Task: estimate the RPBE result for diffusion of the pair of substitutional Ag and a vacancy on Al sites along the Σ3 (112)[1-10] symmetric tilt grain boundary in L12 Al3Sc (remark: not checked against measurements).
Answer: E_segr vs the same defect in bulk Al3Sc (<0 = bound) -0.15 eV

Task: estimate the LAK on r2SCAN geometries result for a Ga atom (bonded to 5 O; 3.64 Å from the defect) at interstitial H (charge -1; as H on metal; nearest metals Zn at 1.6 Å, Zn at 1.8 Å, Ga at 2.8 Å, Zn at 2.9 Å and Zn at 2.9 Å) in amorphous gallium zinc oxide with an atomic Ga:Zn ratio of 1:1 (remark: such values missed their lab check; a learned potential made the glass; usually not the lowest form at this charge).
Answer: ⁷¹Ga quadrupole coupling constant (C_Q) 15.5 MHz

Q: What does HSE06 on r2SCAN geometries give for a Ga atom (bonded to 4 O; 3.40 Å from the defect) at an O vacancy with one H 2.6 Å away (charge -1; as H on metal; the missing O was bonded to 1 In and 2 Ga; the metals nearest to the vacant site are Ga at 1.4 Å, In at 1.9 Å, Ga at 2.1 Å, Zn at 3.1 Å and Ga at 3.4 Å) in a-In–Ga–Zn–O with cation ratio In:Ga:Zn = 1:4:1 (remark: such values missed their lab check; a learned potential made the glass; metals trap two of the electrons, and in HSE06 such forms are almost never as stable as charge +1)?
A: The ⁷¹Ga quadrupole coupling constant (C_Q) is 23.3 MHz.

Q: What does r2SCAN+rVV10 give for isolated boron adatom on an unsupported 2H-MoTe2 monolayer (remark: the same atoms are lower as another defect; not checked against measurements)?
A: The binding energy of the free neutral atom to the sheet (positive if bound) is 2.86 eV.

Q: What does rev-vdW-DF2//r2SCAN+rVV10 give for the etch step CH2F2(g) → CH2F (on 1 O and 1 Ti) + F (on 1 Ti) (CH2F2 breaking its C-F bond) on tetragonal SrTiO3(001) (clean, TiO2-terminated) (1.21 nm² slab cell) (remark: not checked against measurements)?
A: The forward activation barrier starting from the adsorbed reactant is 1.19 eV, the ETS relative to the separated reactants is 0.68 eV, the backward reaction barrier is 2.73 eV and the overall activation energy, taken as the largest climb from any state to a later one is 1.19 eV.

Task: estimate the r2SCAN result for S at the Σ7 (0001) twist grain boundary in hcp Ru (0.75 solute atoms per nm²) (remark: this method missed its lab check).
Answer: segregation energy at the most stable site, relative to the most stable site in bulk Ru (negative = bound) -1.49 eV

Task: estimate the r2SCAN on r2SCAN+rVV10 geometries result for an I atom (bonded to Ti, and to Si of the surface) of intact adsorbed TiI4 on bare NiSi (010) substrate (Pnma axes, b < a, c) (0.89 nm⁻² coverage) (remark: the thin slab distorts; the surface is metastable, as it has a lower form; partly dissociated, with a bond stretched by over 18%; at best metastable, as a reacted form is lower).
Answer: Bader effective charge of iodine in the ground state -0.41 e, Bader charge on I in the core-hole state, including the charge of the hole -0.01 e and adsorbate Bader electron gain in the core-hole state (overstates charge transfer) 0.70

Q: What does RPBE//rev-vdW-DF2 give for the reaction Ti(N(CH3)2)2Cl2* → Ti(CH3NCH2)(N(CH3)2)Cl2* + H* on Si-terminated C54-TiSi2(111) precovered with 7.3 CH3 per nm² (1.36 nm² cell) (remark: the layer has a lower arrangement that the search missed; the surface itself rearranges; counts from the reactant's rearranged layer; may include a further rebuilding of the surface)?
A: The transition-state level on the energy profile, with the gas-phase reactant as zero is 2.50 eV.

Q: What does HSE06 give for an O vacancy decorated with NH near the interface of amorphous SiO2 on amorphous InGaZnO4 (z = 2.2 Å into amorphous InGaZnO4, with z = 0 at interface 1) (remark: one site in one model; a metastable level; the glass itself may hold the carrier; this method missed its lab check)?
A: The ε(+1/0) − E_VBM, a-InGaZnO4 is 0.72 eV.

Task: estimate the HSE06 ΔSCF on r2SCAN geometries result for a Ga atom (with a share of the trapped electrons; neighbours O at 1.90, 1.90, 2.23 and 2.30 Å; nearest metal Ga at 2.62 Å; 1.48 Å from the defect) at an O vacancy (charge 0; the missing O was bonded to 2 Ga and 1 Zn; nearest metals Ga at 1.5 Å, Ga at 1.5 Å, Zn at 2.3 Å, Ga at 2.9 Å and Ga at 3.3 Å) in amorphous gallium zinc oxide with an atomic Ga:Zn ratio of 2:1 (remark: not checked against measurements; a learned potential made the glass).
Answer: ΔEB(Ga 2p) with respect to the pristine-film Ga average 0.08 eV

Task: estimate the LAK + Landauer transport result for Ta at the Σ5 (310)[001] symmetric tilt grain boundary of Ir (fcc) (substitutional solute on the Ir site, 1.07 atoms nm⁻²) (remark: the same calculation in r2SCAN missed its lab check on pure metals' clean boundaries; may not be converged).
Answer: ΔγGB (specific resistance change from the clean GB) 0.055 fΩ m², resistance-area product 0.875 fΩ m², mean probability of electron backscattering at the interface 63.8 % and Landauer conductance per unit cross-sectional area 0.7292 ×10¹⁵ S/m²

Q: What does PBEsol give for rutile TiO2 with 1 Sr for Ti and 2 Ta for Ti in 16 formula units (lowest arrangement found, stress-free, space group P1) (remark: not checked against measurements; the rutile cell can't hold a distortion that may lower it)?
A: The lowest zone-center optical phonon frequency of the 48-atom cell without LO-TO splitting is 46 cm-1 and the highest zone-centre optical phonon frequency in the 48-atom cell without LO-TO splitting is 846 cm-1.

Q: What does rev-vdW-DF2 give for an ordered monolayer of the alkyne C20H38 (Ge-H* + R-C≡CH → Ge-CH=CHR*, R = octadecyl) on (111)-oriented germanium passivated with one hydrogen atom on each topmost atom (remark: not checked against measurements; a small difference, which magnifies errors)?
A: The reaction energy per additional molecule as coverage goes from 3.61 to 4.81 nm⁻² (negative if favourable) is -3.7 eV.

Task: estimate the TASK result for the C_Si defect near the SiO2/4H-SiC(11-20) interface after nitridation of the SiO2 (on the 4H-SiC side, 3.7 Å from interface 1, site with 4 C nearest neighbors) (remark: one site in one model; shallow levels aren't counted).
Answer: equilibrium charge state for EF = E_VBM of 4H-SiC 0.00 e and thermodynamically stable charge state with the Fermi level at the 4H-SiC CBM -1 e

Task: estimate the r2SCAN result for a Zn atom (bonded to 4 O; 3.65 Å from the defect) at interstitial H (charge -1; as H on metal; nearest metals Zn at 1.7 Å, Ga at 1.8 Å, In at 2.6 Å, Ga at 3.0 Å and Zn at 3.0 Å) in a-In–Ga–Zn–O with cation ratio In:Ga:Zn = 2:1:3 (remark: such values missed their lab check; a learned potential made the glass; usually not the lowest form at this charge).
Answer: ⁶⁷Zn NQCC (C_Q) 12.3 MHz and quadrupolar asymmetry parameter ηQ 0.81

Task: estimate the r2SCAN result for an O atom (of a hydroxyl; neighbours In at 2.15 Å (which has 5 O), In at 2.20 Å (6 O); H at 0.983 Å; 0.98 Å from the defect) at an O vacancy holding two H (charge 0; as one H on metal and a hydroxyl; the missing O was bonded to 3 In; nearest metals In at 2.0 Å, In at 2.2 Å, In at 2.3 Å, Zn at 3.0 Å and In at 3.2 Å) in InGaZnO4 in the amorphous phase (remark: such values missed their lab check; a learned potential made the glass; includes a lasting rearrangement of the glass; the sign means little, as η is near 1).
Answer: C_Q(¹⁷O) 4.70 MHz and quadrupolar asymmetry parameter ηQ 0.99